Computed values

stannite CuZn₂GaSe₄, carriers: electrons / full matrix elements in PBEsol, on HSE06's bands / electron mobility from full matrix elements 1300 cm²/(V s)
Cu2GaAlSe4 in I-4, carriers: electrons / full matrix elements in PBEsol, on HSE06's bands / electron mobility from full matrix elements 1500 cm²/(V s)
BeP₂ in No. 14, carriers: electrons / full matrix elements in PBEsol, on HSE06's bands / electron mobility from full matrix elements 410 cm²/(V s)
zinc blende Ge₀.₅Si₀.₅ in No. 216 / full matrix elements in PBEsol, on HSE06's bands / electron mobility from full matrix elements 870 cm²/(V s) / hole mobility from full matrix elements 1400 cm²/(V s)
zinc blende GaAs in No. 216, carriers: electrons / full matrix elements in PBEsol, on HSE06's bands / electron mobility from full matrix elements 13000 cm²/(V s)
MoSe₂ in No. 187, carriers: electrons / full matrix elements in PBEsol, on HSE06's bands / electron mobility from full matrix elements 250 cm²/(V s)
zinc blende BP in No. 216, carriers: both / full matrix elements in PBEsol, on HSE06's bands / electron mobility from full matrix elements 1700 cm²/(V s) / hole mobility from full matrix elements 1100 cm²/(V s)
As₂Te₂S in No. 166 / full matrix elements in PBEsol, on HSE06's bands / electron mobility from full matrix elements 1200 cm²/(V s)
MgHgSi2P4 in I-4, carriers: both / full matrix elements in PBEsol, on HSE06's bands / electron mobility from full matrix elements 380 cm²/(V s) / hole mobility from full matrix elements 66 cm²/(V s)
α-PbO2-type SnO₂, carriers: electrons / full matrix elements in PBEsol, on HSE06's bands / electron mobility from full matrix elements 400 cm²/(V s)
Be₂Si₂C₃ in No. 119, carriers: electrons / full matrix elements in PBEsol, on HSE06's bands / electron mobility from full matrix elements 1700 cm²/(V s)
delafossite AgInO2 in R-3m / full matrix elements in PBEsol, on HSE06's bands / electron mobility from full matrix elements 380 cm²/(V s)
1T-SnSe₂ in No. 164 / full matrix elements in PBEsol, on HSE06's bands / electron mobility from full matrix elements 90 cm²/(V s)
LiNbIrGa in No. 216, carriers: electrons / full matrix elements in PBEsol, on HSE06's bands / electron mobility from full matrix elements 550 cm²/(V s)
AgCdZnAlTe4 in I-4, carriers: electrons / full matrix elements in PBEsol, on HSE06's bands / electron mobility from full matrix elements 1100 cm²/(V s)